DFT results

[DFT-LDA] Ge3N4 [I41/amd], Nb-on-Ge substitution (4-fold site), 1 out of 12 (remark: doubtful: it includes the strain energy of another functional's geometry): ΔE_sub = -0.80 eV
[optPBE-vdW] Al6Cu2AgNi(010) surface [Cm], slab thickness = 8.2 Å (remark: doubtful: it includes the strain energy of another functional's geometry): E_surf = 1.05 J m-2
[DFT (PBEsol)] MoZrHfO6 [P1]: calculated bandgap energy = 0.00 eV
[DFT (r2SCAN)] AuZr2C [P21/m], neutral Au vacancy, supercell size: 32 atoms, reference: pure elements: ΔEf = 2.03 eV
[MS-B86bl] Fe9WVTi [R3m] (remark: doubtful): net magnetic moment μ = 0.68 μ_B/atom
[vdW-DF-cx] FeCa3N3 [Cmcm]: DOS near EF (about ±0.4 eV) = 0.463 states/eV per atom, spin polarization near EF = 0.35 %, largest local magnetic moment (spin contribution) = 1.529 μ_B
[DFT (PBEsol)] Co4Ir4ZrHf3Sc4 [P-43m]: crystal density = 11.85 g/cm^3, mean NN distance = 2.736 Å, lattice constant a = 6.332 Å, avg. distance from Hf to its 8 NNs = 2.738 Å, avg. distance from Zr to its 8 NNs = 2.753 Å
[hybrid DFT (HSE06)] GaIrO4 [I41md], neutral Ir vacancy, supercell size: 24 atoms, reference: pure elements (remark: doubtful: it includes the strain energy of another functional's geometry): ΔEf = 9.24 eV
[DFT (r2SCAN)] Cu4YLaSi4 [Cmmm]: crystal density = 6.048 g/cm^3, mean NN distance = 2.535 Å, lattice constant a = 5.751 Å, b-axis length = 9.890 Å, c-axis length = 5.738 Å, avg. distance from Y to its 16 NNs = 3.151 Å
[hybrid DFT (HSE06)] URh2Ge2 [P4/nmm] (remark: not the ground state): net magnetic moment μ = 0.49 μ_B/atom
[DFT (r2SCAN)] HfCrAl6 [P4/mmm], neutral Cr vacancy, 32-atom cell: average outward movement of the atoms coordinating the defect site = 0.033 Å, largest atomic shift in the host crystal = 0.084 Å
[DFT (r2SCAN)] In2CaO4 [Cmcm], neutral Ca vacancy, periodic cell with 28 atoms: total magnetic moment per cell = 2 μ_B, largest local magnetic moment (spin contribution) = 0.587 μ_B
[PET-OMat-S (machine-learned potential)] rhombohedral NiS(11-20) surface, slab thickness = 9.4 Å: E_surf = 0.47 J m-2
[hybrid DFT (HSE06)] ilmenite-type ZnSnO3 [R-3], Na substituting for Zn, 1 in 8 (remark: doubtful: it includes the strain energy of another functional's geometry): ΔE_sub = 2.56 eV
[DFT (PBEsol)] SrTeF6 [C2/m], (010) surface, 9.5 Å film: conduction band minimum below the vacuum level = 3.35 eV
[r²SCAN+SOC] Au4TiMg [P4/mmm]: DOS near EF (about ±0.2 eV) = 0.550 states/eV per atom
[DFT (PBEsol)] Cr2MnSe4 [P-1], neutral Cr vacancy, periodic cell with 28 atoms (remark: doubtful: the moment doesn't fit the electron count, so bands are partly filled on this k-mesh): total magnetic moment per cell = 2.224 μ_B, largest local magnetic moment (spin contribution) = 3.673 μ_B
[OFR2] Zn4Mg6Ba [P-6m2], neutral Zn vacancy (9-fold site), periodic cell with 33 atoms: DOS near EF (about ±0.4 eV) = 0.438 states/eV per atom
[DFT (PBEsol)] cubic Ca2Sn [Fm-3m]: calculated largest Eg near the Fermi energy = 0.612 eV, calculated E_gap (HOMO-LUMO) = 0.612 eV [experiment: Ca2Sn (Pnma): band gap 0.9 eV (298 K)]
[DD-RSH-CAM] RbBrCl2 [P63/mmc], neutral Kr interstitial, periodic cell with 32 atoms: calculated largest Eg near the Fermi energy = 6.059 eV, calculated E_gap (HOMO-LUMO) = 6.059 eV
[DFT (r2SCAN)] stannite HgCu2SiTe4, Zn-on-Si substitution, 1 out of 4: ΔE_sub = -0.33 eV
[DFT (r2SCAN)] AmOBr [P4/nmm], neutral Am vacancy, periodic cell with 24 atoms (remark: doubtful): DOS near EF (about ±0.4 eV) = 0.742 states/eV per atom, spin polarization near EF = 100 %
[DFT (r2SCAN)] AlPtLa(001) surface [Pnma], slab thickness = 15.6 Å (remark: doubtful: it includes the strain energy of another functional's geometry): E_surf = 1.30 J m-2
[DFT (r2SCAN)] Ga2Au3Y [P-1], neutral Ga vacancy (next to 5 Au), supercell size: 24 atoms, reference: pure elements (remark: doubtful: it includes the strain energy of another functional's geometry): ΔEf = 0.96 eV
[hybrid DFT (HSE06)] Pt9Sn2Bi [P4/mmm]: DOS near EF (about ±0.4 eV) = 0.303 states/eV per atom
[SevenNet-l3i5 (machine-learned potential)] Ni6InSn [P-6m2], neutral B interstitial, 24-atom cell, from the pure elements: ΔEf = -0.85 eV
[hybrid DFT (HSE06)] Ga2Ti2Y(100) surface [I4/mmm], slab thickness = 8.0 Å: net magnetic moment μ = 0.60 μ_B/atom
[DFT (PBEsol)] Ga4Ir2Sc [R-3m]: DOS near EF (about ±0.2 eV) = 0.454 states/eV per atom
[DFT (r2SCAN)] Al16Rh7Ti6 [Fm-3m], Pt-on-Rh substitution (site 1 of 2), 1 out of 7: DOS near EF (about ±0.4 eV) = 0.462 states/eV per atom
[r²SCAN+rVV10] Ga2ZnMn [P4/mmm], Cu-on-Zn substitution, 1 out of 8: DOS near EF (about ±0.4 eV) = 0.249 states/eV per atom, total magnetic moment per cell = 0.000 μ_B, largest local magnetic moment (spin contribution) = 3.620 μ_B
[optPBE-vdW] Zn3Au2Sc2, (100)-oriented film, approximately 9 Å thick, indexed in the ordered unit cell, with Pt on the outermost Au sites: DOS near EF (about ±0.2 eV) = 0.614 states/eV per atom
[MS-B86bl] CoRhScSi2 [I-4m2]: DOS near EF (about ±0.4 eV) = 0.415 states/eV per atom